Computed values

[r²SCAN with HSE06 band edges] NbBaSbO6 (P-31c), H_i center, in the growth that favours it most (remark: further charges may be stable): formation energy with Fermi level in mid gap = -0.43 eV
[r2SCAN] ZnNi2O3(O2) (C2/m): volume = 10.6 Å³/atom
[HSE06] tetragonal perovskite TiBaO3, W_Ba center (remark: By its imaginary polar vibration the perfect crystal would distort at 0 K, and these numbers are for the undistorted form): transition level above valence band (+4/+3) = 2.07 eV, transition level below conduction band (+4/+3) = 1.29 eV, transition level above valence band (+3/+2) = 2.43 eV, transition level below conduction band (+3/+2) = 0.92 eV
[HSE06] Ca3Ge0.905Sn0.095O (Pm-3m), chemically disordered alloy: theoretical gap bowing = -0.38 eV
[r2SCAN] Co2LaGe2 (0 0 1) surface (I4/mmm), outermost layer La, subsurface Ge: work function = 2.23 eV
[r²SCAN+U] VSiO9P2 (P4/ncc), neutral Va_Si center, Si-rich: change of net moment = 0.0 μB
[HSE06] CaSeO3 (P21/c): theoretical layer band gap = 6.04 eV
[r2SCAN] Si2N2O (Cmc21), B on Si's site next to B on Si's site (remark: the host may rearrange around B_Si–B_Si(+1); the host may rearrange around B_Si–B_Si(0)): transition level above valence band (+1/0) = 0.45 eV